Computed values

We ran HSE06 hybrid DFT on Ru₃Mn₃Nb₂TaTi₃ (space group Cmm2) and found that its heat of formation is -0.2 eV atom⁻¹.
When Na₂TeO₄ (space group I4/mmm) is calculated with RPA@r2SCAN, the heat of formation is -1.5 eV atom⁻¹. Experiment gives Na2TeO4 (phase not stated) a formation enthalpy of -313 kcal/mol (298 K).
We ran r2SCAN meta-GGA on GaAuNi₂ (space group P4/mmm) and found that its heat of formation is -0.2 eV atom⁻¹.
We ran MACE-MPA-0 (machine-learned potential) on Ge₇Si₃ (space group R3m) and found that its heat of formation is 0.0 eV atom⁻¹.